First-principles data

- Zr in P63/mmc, (11-20) cleavage, interlayer spacing 1.62 Å at the cleavage plane: PBEsol on rescaled r2SCAN geometries (remark: not checked against measurements; may be of another magnetic state) relaxed cleavage energy (sum over both faces, 1×1 cell) 3.68 J/m2, sum of the unrelaxed surface energies of the two cleavage faces (γ_1 + γ_2) 3.90 J/m2, maximum traction under rigid separation (estimated at the r2SCAN peak-traction opening) 17.7 GPa
- HfSi2 in Cmcm, (100) cleavage, C49, lattice axes ordered c < a < b, cleavage plane through a shared atomic layer, 1 Hf and 1 Si per cell exposed on one side versus 1 Hf and 3 Si on the other: PBEsol on rescaled r2SCAN geometries (remark: not checked against measurements; may be of another magnetic state) relaxed cleavage energy (sum over both faces, 1×1 cell) 4.24 J/m2
- SrO in Fm-3m, (110) cleavage, 5.16 Å × 7.30 Å simulation cell, separated along a stepped cut: HSE06 on r2SCAN geometries (remark: not checked against measurements) relaxed work of separation W_sep for the lowest-energy structure found with r2SCAN (both surfaces combined) 1.78 J/m2
- Ru in P63/mmc, brittle cleavage along a (0001) sheet of Al solutes occupying Ru lattice sites, 1 Al per 2 primitive in-plane unit cells (planar density 7.9 × 10¹⁴ cm⁻²), electrically neutral cell, fracture plane between layers initially 2.13 Å apart: RPBE on rescaled r2SCAN geometries (remark: not checked against measurements; may be of another magnetic state) ideal work of separation to form two relaxed surfaces 3.98 J/m2